DFT results

Formula; Space group; Functional; Remark; Bulk modulus B [GPa]
Y2Mn2Ga2B; #12; MACE-MPA-0 (machine-learned potential); -; 73
Ca2Cu4Ga3Si; #115; HSE06; -; 63
Ir2Cu3Al3; P3m1; SevenNet-0 (machine-learned potential); -; 115
Zr2VCoCu2; #12; r2SCAN; -; 156
InAl2BAs4; #160; PBEsol; -; 73
RbLiPbCl6; #149; PBEsol; -; 13
Ir2CoZn; #119; PET-OMat-S (machine-learned potential); -; 235
Ga3AlN3P; #160; PBEsol; -; 149
HgPF6Br; #1; rVV10; -; 25
Ti4W; #11; PET-MAD-S 1.6 (machine-learned potential); -; 117
Hf3TiTe8; #166; rev-vdW-DF2; -; 29
Ba2Zr3O8; #12; MACE-MPA-0+D3(BJ) (machine-learned potential); -; 101
WMoS2Se2; #26; PET-OMat-S+D3(BJ) (machine-learned potential); -; 56
Co2PdPt; #2; EAM (force field); -; 219
CrTiCN; #99; PBEsol; -; 282
YFe4As2; #136; r2SCAN; doubtful; 125
NbIr2Rh; P4/mmm; PBEsol; -; 325
In8Ga4Sb5P7; #5; PET-OMAD-S (machine-learned potential); -; 56
Nb4WAl; #12; PET-OMat-S (machine-learned potential); -; 166
Ba2La2CoTe2O12; #148; r2SCAN; -; 108
Y4Co4InGa; #5; PBEsol; -; 99
Co4InO8; #216; PBEsol; -; 162
Ba2SrTiAl2O9; #164; MACE-MPA-0 (machine-learned potential); -; 155
Zr6PdSe2; #189; PBEsol; -; 132